First-principles data

compound; case; functional; remark; ICOHP_avg,before of retained W–W back bonds for surface W that ends up bonded to 1 added O [eV]; avg. ICOHP (W–W back bonds, intact), after modification, surface W bound to 1 added O [eV]
initially bare W(110), after adsorbing 3.5 O per nm²; 0.85 nm² cell; r2SCAN+rVV10; from a provisional projection; -2.60; -2.40